Calculated properties

Task: estimate the GGA-PBE result for Ge2ZrSiO6 [P4/mmm, #123].
Answer: average electron effective mass 0.23 m0

Task: estimate the r²SCAN result for Y2Al3BN6 [Cm, #8] (remark: doubtful).
Answer: average electron effective mass 0.54 m0

Q: What does GGA-PBE give for ordered Sc0.8In0.2N [R-3m, #166]?
A: The average electron effective mass is 0.39 m0.

Task: estimate the GGA-PBEsol result for defect chalcopyrite CdAl2S4 [I-4, #82] (under 6 GPa pressure).
Answer: average electron effective mass 0.30 m0